P<sub>2</sub>Cl<sub>4</sub> (P-1); a fit to the RPA's screening (on r²SCAN's bands); inverse range of the screening 1.24 Å⁻¹
Ca<sub>2</sub>PN<sub>3</sub> (Cmce); a fit to the RPA's screening (on r²SCAN's bands); inverse range of the screening 1.42 Å⁻¹
chalcopyrite-type ZnGeP<sub>2</sub>; a fit to the RPA's screening (on r²SCAN's bands); inverse range of the screening 1.25 Å⁻¹
ferroelectric LiTaO3 (R3c); a fit to the RPA's screening (on r²SCAN's bands); inverse range of the screening 1.40 Å⁻¹
ZnAlON (Pca2<sub>1</sub>); a fit to the RPA's screening (on r²SCAN's bands); inverse range of the screening 1.39 Å⁻¹
orthorhombic Bi<sub>2</sub>SiO<sub>5</sub> (Cmc2<sub>1</sub>); a fit to the RPA's screening (on r²SCAN's bands); inverse range of the screening 1.34 Å⁻¹
Sr4SeS3 (C2/m); a fit to the RPA's screening (on r²SCAN's bands); inverse range of the screening 1.23 Å⁻¹
BeZnGe<sub>2</sub>As<sub>4</sub> (I-4); a fit to the RPA's screening (on r²SCAN's bands); inverse range of the screening 1.21 Å⁻¹
ZnAlAsSe (R3m); a fit to the RPA's screening (on r²SCAN's bands); inverse range of the screening 1.20 Å⁻¹
ZrSi<sub>2</sub>O<sub>6</sub> (C2/c); a fit to the RPA's screening (on r²SCAN's bands); inverse range of the screening 1.37 Å⁻¹
monoclinic InVO<sub>4</sub> (C2/m); a fit to the RPA's screening (on r²SCAN's bands); inverse range of the screening 1.34 Å⁻¹
Mg<sub>3</sub>HgTe<sub>4</sub> (P-43m); a fit to the RPA's screening (on r²SCAN's bands); inverse range of the screening 1.09 Å⁻¹
LiErS2 (R-3m); a fit to the RPA's screening (on r²SCAN's bands); inverse range of the screening 1.27 Å⁻¹
SrCd<sub>2</sub>As<sub>2</sub> (P-3m1); a fit to the RPA's screening (on r²SCAN's bands); inverse range of the screening 1.21 Å⁻¹
LiPrS<sub>2</sub> (R-3m); a fit to the RPA's screening (on r²SCAN's bands); inverse range of the screening 1.22 Å⁻¹
Sr<sub>2</sub>BN<sub>2</sub>Cl (Pnma); a fit to the RPA's screening (on r²SCAN's bands); inverse range of the screening 1.29 Å⁻¹
CuAl3As2Se2 (P-4m2); a fit to the RPA's screening (on r²SCAN's bands); inverse range of the screening 1.20 Å⁻¹
P4Se5 (Pna21); a fit to the RPA's screening (on r²SCAN's bands); inverse range of the screening 1.18 Å⁻¹
Be<sub>2</sub>Ge<sub>2</sub>As<sub>3</sub>P (C2); a fit to the RPA's screening (on r²SCAN's bands); inverse range of the screening 1.24 Å⁻¹
SrPr<sub>2</sub>Si<sub>2</sub>S<sub>8</sub> (Cc); a fit to the RPA's screening (on r²SCAN's bands); inverse range of the screening 1.25 Å⁻¹
Ba<sub>2</sub>ZnTeO<sub>6</sub> (Fm-3m); a fit to the RPA's screening (on r²SCAN's bands); inverse range of the screening 1.45 Å⁻¹
ScInS<sub>2</sub> (P6<sub>3</sub>/mmc); a fit to the RPA's screening (on r²SCAN's bands); inverse range of the screening 1.25 Å⁻¹
InAl<sub>2</sub>P<sub>3</sub> (Cc); a fit to the RPA's screening (on r²SCAN's bands); inverse range of the screening 1.20 Å⁻¹
diopside (CaMgSi<sub>2</sub>O<sub>6</sub>) (C2/c); a fit to the RPA's screening (on r²SCAN's bands); inverse range of the screening 1.45 Å⁻¹
Rb<sub>4</sub>HgS<sub>3</sub> (Cc); a fit to the RPA's screening (on r²SCAN's bands); inverse range of the screening 1.13 Å⁻¹
α-Zn<sub>2</sub>V<sub>2</sub>O<sub>7</sub>; a fit to the RPA's screening (on r²SCAN's bands); inverse range of the screening 1.32 Å⁻¹
Lu<sub>4</sub>Zr<sub>3</sub>O<sub>12</sub> (P-1); a fit to the RPA's screening (on r²SCAN's bands); inverse range of the screening 1.45 Å⁻¹
Tl<sub>2</sub>HgSiTe<sub>4</sub> (I-42m); a fit to the RPA's screening (on r²SCAN's bands); inverse range of the screening 1.17 Å⁻¹
In2O(PO4) (C2/m); a fit to the RPA's screening (on r²SCAN's bands); inverse range of the screening 1.37 Å⁻¹
Zn<sub>2</sub>Si<sub>2</sub>AsP<sub>3</sub> (C2); a fit to the RPA's screening (on r²SCAN's bands); inverse range of the screening 1.25 Å⁻¹
stannite Cu2ZnSiTe4 (I-42m); a fit to the RPA's screening (on r²SCAN's bands); inverse range of the screening 1.19 Å⁻¹
SrGa<sub>2</sub>O<sub>4</sub> (C2); a fit to the RPA's screening (on r²SCAN's bands); inverse range of the screening 1.36 Å⁻¹